Simulation summary

Crystal, Symmetry, Functional, Result
ScBi3O6, P21/c, r²SCAN, gap slope with pressure 5.7 meV/GPa; theoretical gap slope with log volume -0.73 eV; theoretical least direct gap slope with log volume 0.14 eV; hydrostatic bulk modulus 127 GPa
V6InSe8, P-1, r2SCAN shifted to the HSE06 gap, theoretical onset above band gap 0.14 eV; onset of direct absorption at 10 per μm 1.35 eV; direct absorption at 589 nm 26 per μm; efficiency of an ideal solar cell 0.5 μm thick by direct absorption 25.5 %
C13H18ClNO2S, P-1, r2SCAN+rVV10, quadrupole coupling size (S) 5.62 MHz; highest NQR line (S) 2.82 MHz; field gradient Vzz (Cl) 33.0 ×10²¹ V/m²; field gradient's asymmetry (Cl) 0.01; quadrupole coupling size (Cl) 65.1 MHz; highest NQR line (Cl) 32.6 MHz
TiPbKCl6, Cc, r2SCAN+U+rVV10, formation energy -1.8 eV/atom
AuAg2Ca, Cmcm, r²SCAN, field gradient Vzz (Ca) 2.00 ×10²¹ V/m²; field gradient's asymmetry (Ca) 0.13; quadrupole coupling size (Ca) 1.97 MHz; highest NQR line (Ca) 0.422 MHz; field gradient Vzz (Ag) 2.67 ×10²¹ V/m²; field gradient's asymmetry (Ag) 0.63
TlAlCr2O8, C2/m, r2SCAN shifted to the HSE06 gap, onset of direct absorption at 1 per μm 3.65 eV; theoretical onset above band gap 0.14 eV; onset of direct absorption at 10 per μm 3.74 eV; direct absorption at 589 nm 0.00 per μm; efficiency of an ideal solar cell 0.5 μm thick by direct absorption 0.7 %
PuNa2Rb3F9, P-3m1, r2SCAN+U, mean Bader basin volume (Rb) 26.4 Å³; mean Bader basin volume (Na) 7.8 Å³; mean Bader basin volume (Pu) 16.3 Å³; mean Bader basin volume (F) 17.3 Å³
Pt3IrRh12, P4/mmm, r²SCAN, states at the Fermi level per eV per atom of its element (Rh 4d) 1.38; states at the Fermi level per eV per atom of its element (Ir 5d) 1.04; states at the Fermi level per eV per atom of its element (Pt 5d) 1.03
C25H27N3O4, P1, r2SCAN+rVV10, volume 9 Å³/atom
SrLa3Rh, P63/mmc, r²SCAN, states at the Fermi level 1.07 per eV per atom
K3NaPb2O6, C2/m, r2SCAN shifted to the HSE06 gap, refractive index at long wavelengths 1.98; electronic permittivity 3.93; refractive index at 589 nm 2.08; birefringence at long wavelengths 0.080; birefringence at 589 nm 0.095; Abbe number 11
In2Ni8As, P4/mmm, r²SCAN, reflectance (450 nm) 51 %; reflectance (550 nm) 60 %; reflectance (633 nm) 66 %; reflectance (650 nm) 67 %
Bi3Ag25O18, P-3, r²SCAN, distance to the next valence band 0.00 eV
CaFeVP4O14, P1, r2SCAN+U, field gradient Vzz (Ca) -5.32 ×10²¹ V/m²; field gradient's asymmetry (Ca) 0.57; quadrupole coupling size (Ca) 5.25 MHz; highest NQR line (Ca) 1.09 MHz; field gradient Vzz (Fe) 16.5 ×10²¹ V/m²; field gradient's asymmetry (Fe) 0.22
V2CuAgO6, C2/c, r²SCAN, volume 14 Å³/atom
C22H24N2O6, P-1, HSE, theoretical band gap 2.3 eV